Simulation summary

Q: What does r2SCAN+rVV10 give for a free-standing (110) film of 8 cation layers cut from monoclinic (P21/c) Hf0.5Zr0.5O2 (Hf and Zr in alternate planes, with 1 × (O replaced by 2 Cl) on each face per 38 Å² cell) (remark: not checked against measurements)?
A: The surface energy (mean of both faces, relative to the crystal and free HCl and H2O at 0 K) is 0.80 J/m², the energy with respect to the bulk monoclinic (P21/c) phase and isolated HCl and H2O molecules at 0 K is 239.7 meV per cation, the parent bulk phase energy with the monoclinic (P21/c) bulk set to zero is 0.4 meV per cation, the surface reaction energy for HCl on the bare film, per O swapped for 2 Cl with H2O eliminated (negative if downhill) is -2.387 eV, the absolute electrostatic potential energy difference between the vacuum regions on either side of the slab is 0.14 eV and the ionisation energy minus that of the adsorbate-free film (taken from the bulk valence band edge, mean of both sides) is 2.70 eV.

Q: What does PBEsol on r2SCAN geometries give for vacancy-assisted palladium migration in ZrSi2 (space group Cmcm) (on Zr's site, paired with a Zr vacancy, axes c < a < b, rich limits from the pure elements or spontaneous vacancy formation, competing phases ignored) (remark: the same calculation in r2SCAN missed its lab check; diffusion in real samples may be far faster)?
A: The Q with thermal equilibrium vacancies (Zr-rich limit) is 7.26 eV and the Q with thermal equilibrium vacancies (Si-rich limit) is 4.98 eV.

Q: What does DFT (r2SCAN) give for an O atom (bonded to 1 In, 1 Ga and 2 Zn; 3.54 Å from the defect) at interstitial H (charge +1; as a hydroxyl; nearest metals Zn at 2.4 Å, Ga at 2.6 Å, Zn at 2.6 Å, Zn at 2.7 Å and In at 2.8 Å) in amorphous In-Ga-Zn-O (In:Ga:Zn = 5:1:6) (remark: such values missed their lab check; a learned potential made the glass)?
A: The C_Q(¹⁷O) is 2.95 MHz and the quadrupolar asymmetry parameter ηQ is 0.87.

Task: estimate the r2SCAN on HSE06 geometries result for the C_O-Sc_Zr complex in monoclinic ZrO2 (charge 0, spin 1/2, on the O site with 3 Zr at a mean 2.09 Å, about C1 symmetry, nucleus: Sc with 6 O at 2.07 to 2.26 Å and 1 C at 2.30 Å, part of the defect, 2.3 Å from the atom with the most spin) (remark: transition-metal guests' couplings missed their lab check; this charge is never the stable one).
Answer: isotropic ⁴⁵Sc hyperfine coupling constant A_iso 6.07 MHz and anisotropic hyperfine constant b of ⁴⁵Sc (A∥ = a + 2b) 7.73 MHz

Task: estimate the DFT (r2SCAN) result for GaAlAs2 in the P-4m2 structure with 3.12% substitution of Al by C (3.4×10²⁰ cm⁻³) (neutral dopants arranged periodically in an ordered alloy, fixed undoped r2SCAN cell, without spin-orbit interaction) (remark: not checked against measurements; one dopant per cell can't show mixed charge states).
Answer: number of delocalized host-band carriers per dopant atom 0.00

Task: estimate the HSE06 on r2SCAN geometries result for rutile GeO2 (P42/mnm) with a 6.25% Mo fraction on the Ge sublattice (2.2×10²¹ cm⁻³) (periodic charge-neutral doping, pristine r2SCAN lattice constants, SOC not included) (remark: not checked against measurements; one dopant per cell can't show mixed charge states).
Answer: number of delocalized host-band carriers per dopant atom 0.00

Task: estimate the DD-RSH-CAM result for K on Al's site in AlSb (space group F-43m).
Answer: zero-phonon line (ZPL) for electron capture at q = -1 0.79 eV, E_rel (e⁻ capture at q = -1) 0.42 eV, average phonon energy ⟨ħω⟩ for electron trapping at a defect of charge -1 17 meV, classical energy barrier to non-radiative electron capture by the defect in charge state -1 0.08 eV, emission maximum assuming radiative electron capture by a center of charge -1 0.37 eV and FWHM at room temperature of the luminescence from electron capture by a centre of charge -1 0.35 eV

Task: estimate the DD-r2SCAN result for interstitial C next to interstitial F in diamond cubic Si (space group Fd-3m) (net spin 1 μB at charge 0 and 0 μB at charge -1) (remark: such values missed their lab check).
Answer: ΔE_rel at q = 0, initial geometry q = -1 0.10 eV, Huang-Rhys parameter for charge state 0, from the relaxed geometry of charge state -1 2.8, ħΩ (charge 0, 0/-1 configuration coordinate) 35 meV, ΔE_rel at q = -1, initial geometry q = 0 0.10 eV, Huang-Rhys parameter for charge state -1, from the relaxed geometry of charge state 0 2.8 and ħΩ (charge -1, 0/-1 configuration coordinate) 37 meV

Task: estimate the ωB97M-V/C-PCM//B3LYP-D4 with no outer waters and a literature proton hydration energy result for the protolytic equilibrium [Au(C5H7O2)(H2O)] ⇌ [Au(C5H7O2)(OH)]⁻ + H⁺ in aqueous medium (ligand, in any protonation state: acetylacetonate) (remark: the same calculation in ωB97M-V/SMD missed its lab check).
Answer: negative base-10 logarithm of the acid dissociation constant at 25 °C 7.3

Task: estimate the rev-vdW-DF2 result for dissociation of adsorbed SiBr2CH3 into adsorbed CH3 and SiBr2 on the (110) surface of tetragonal MoSi2, Mo/Si-terminated (remark: this method missed its lab check).
Answer: energy barrier for the surface reaction from the adsorbed initial state 1.50 eV

Q: What does DD-r2SCAN + one-dimensional multiphonon theory with HSE06 coupling give for As_Ga in monoclinic Ga2O3 (Ga sublattice position coordinated by 6 O atoms, mean separation 2.00 Å, total spin magnetization 1 μB (charge state +1), 0 μB (charge state 0), metastable state of the +1 defect) (remark: one charge is never the lowest (negative U); such values missed their lab check badly, and real capture can be far faster)?
A: The electron capture cross-section σn at room temperature via direct multiphonon emission, defect charge q = +1 before capture is 4.1e-14 cm².

Task: estimate the rev-vdW-DF2 result for Ir(hfac)(CO)2 adsorbed on Ir(211) precovered with 5.5 CH3 per nm² (1.82 nm² cell, hfac: hexafluoroacetylacetonate) (remark: this method missed its lab check on clean surfaces).
Answer: Ead (negative = bound) -2.65 eV

Task: estimate the DD-r2SCAN result for the Vac_Si-H_i complex in alpha-quartz SiO2 (space group P3221) (overall spin moment 0 μB when the defect charge is -1, 1 μB when it is -2) (remark: one charge is never the lowest (negative U)).
Answer: (2-/-) defect level above the top of the valence band 6.04 eV and (2-/-) defect level below the bottom of the conduction band 4.54 eV

Task: estimate the DFT (PBEsol) result for a single Bi atom adsorbed at an A-type, square-microfaceted step of Ag(111).
Answer: adsorption energy difference between the foot of the step and the terrace (step minus terrace, negative if the step is favored) -0.844 eV

Task: estimate the optB88-vdW//rev-vdW-DF2 result for CH3CCHCCH3(ads) on Ni2Al3(10-11) with Al termination (remark: the same calculation in rev-vdW-DF2 missed its lab check).
Answer: formation energy referenced to gas-phase CH4 and H2 3.59 eV

Task: estimate the hybrid DFT (HSE06) result for the Vac_C-Vac_C complex in cubic diamond (C) (overall spin moment 1 μB when the defect charge is -1, 0 μB when it is -2) (remark: the spin is unsure; may be a broken-symmetry spin state; such energies were too low in their lab check).
Answer: photon energy of vertical emission on electron capture at charge -1, if radiative 2.14 eV, E_opt (vertical), electron photoionization to the conduction band from charge -2 2.30 eV, vertical emission energy for radiative capture of a hole by the defect in charge state -2 2.99 eV and optical ionization energy (vertical) for hole detrapping from charge -1 3.16 eV

Q: What does DFT (r2SCAN) give for an O atom (bonded to 4 Zn; 3.53 Å from the defect) at an O vacancy (charge 0; the missing O was bonded to 4 Zn; nearest metals Zn at 1.7 Å, Zn at 1.7 Å, Zn at 1.8 Å, Zn at 2.4 Å and Zn at 3.2 Å) in amorphous InZnO_x (In/Zn = 1/5) (remark: such values missed their lab check; a learned potential made the glass)?
A: The C_Q(¹⁷O) is -3.21 MHz and the quadrupolar asymmetry parameter ηQ is 0.28.

Task: estimate the harmonic transition-state theory on r2SCAN+rVV10//rev-vdW-DF2 result for the reaction Rh(cyclo[CH2CHCHCHCHCH])(MeCp)* → Rh(MeCp)* + cyclo[CH2CHCHCHCHCH]* on Rh(100) (remark: the same calculation in rev-vdW-DF2 missed its lab check on barriers; a bond is so stretched that an adsorbate may be little more than its pieces; the barrier may be too low, as DFT didn't follow the whole path).
Answer: log10(kf/s⁻¹) at 200 °C 8.9, log10(kf/s⁻¹) at 300 °C 9.5 and log10(kf/s⁻¹) at 400 °C 9.9

Task: estimate the RPBE result for a near-interface Ga dangling bond backed by three N, SiO2 on the polar faces of Al0.25Ga0.75N (0.6 Å into the Al0.25Ga0.75N from interface 1, the metal face, (0001), of Al0.25Ga0.75N against SiO2, total charge 0, reaction: among the atoms of Ga• + NH3, a step that breaks N-H and forms Ga-H) (remark: one path at one site in one model; not checked against measurements).
Answer: initial-state energy, EIS, with the lone neutral dangling bond and NH3 in the gas phase as the energy zero -0.20 eV and FS energy referenced to the separated reactants, neutral dangling bond and gas-phase NH3 1.17 eV

Q: What does rev-vdW-DF2 give for solid C4H14B2Cl6N2Si2 (SMILES C[Si](C)(Cl)[NH+]1[B-](Cl)(Cl)[NH+]([Si](C)(C)Cl)[B-]1(Cl)Cl) (crystalline molecular solid, Pbca phase, Z = 4 per primitive cell) (remark: this method missed its lab check on differences between like compounds)?
A: The change in zero-point vibrational energy (ZPVE) upon sublimation is -1.6 kJ mol⁻¹.

Q: What does LAK on r2SCAN geometries give for an O atom (bonded to 2 In and 2 Ga; 3.00 Å from the defect) at interstitial H (charge -1; as a hydroxyl; nearest metals In at 2.4 Å, Ga at 2.6 Å, In at 2.8 Å, Ga at 3.1 Å and Ga at 3.3 Å) in amorphous InGaO_x (In/Ga = 1/1) (remark: such values missed their lab check; a learned potential made the glass; metals trap two of the electrons, and in HSE06 such forms are almost never as stable as charge +1)?
A: The C_Q(¹⁷O) is -2.47 MHz.

Q: What does DFT (PBEsol) give for a single Ta adatom on Cu(100) under 3% of biaxial compression (remark: the same calculation in r2SCAN+rVV10 missed its lab check on metal adatoms; functionals disagree on its spin)?
A: The adsorption energy relative to the free atom (negative = bound) is -5.209 eV.

Q: What does DFT (r2SCAN) give for a Ga atom (bonded to 4 O; 3.94 Å from the defect) at interstitial H (charge +1; as a hydroxyl; nearest metals Ga at 2.3 Å, In at 2.6 Å, Ga at 2.7 Å, In at 2.9 Å and In at 2.9 Å) in amorphous In-Ga oxide (In:Ga = 1:5) (remark: such values missed their lab check; a learned potential made the glass; the sign means little, as η is near 1)?
A: The ⁷¹Ga quadrupole coupling C_Q (eQV_zz/h) is -16.3 MHz and the quadrupolar asymmetry parameter ηQ is 0.92.

Q: What does PBEsol ΔSCF on r2SCAN+rVV10 geometries give for a C atom (in C4H10AlO; bonded to H, O and 2 C) of the adsorbed product of the step AlMe2(OiPr) → AlMe(OiPr)* + Me* on pristine TiN(100) (coverage = 0.86/nm2) (remark: not checked against measurements; the program warned about the relaxation's electronic state; the product may have lower forms; the hole is probably overscreened in this small cell)?
A: The core-level C 1s binding-energy shift (relative to C bonded to H, O and 2 C in gaseous AlMe2(OiPr), after adding the adsorbate-free surface's work function) is -1.60 eV.